Calculated properties

| Compound | Symmetry | System | Method | Result |
|---|---|---|---|---|
| Nb2Mn3Al | P63/mmc | - | PBEsol | transverse speed of sound in a polycrystal 2.780 km/s; elastic Debye temperature 393.7 K |
| Fe2Pd8Sb | No. 12 | (001) surface plane, 11.8 Å film | HSE06 | net moment 0.74 μB per atom |
| BaAg2Bi2 | No. 2 | Zn atom occupying an Ag lattice site (6-fold site), 1 in 12 | r²SCAN+rVV10+SOC | density of states within about 0.4 eV of the Fermi level 0.249 states/eV per atom |
| Co3Ag | Pmmn | - | PBEsol | longitudinal speed of sound in a polycrystal 5.180 km/s; transverse speed of sound in a polycrystal 2.522 km/s; elastic Debye temperature 367.9 K |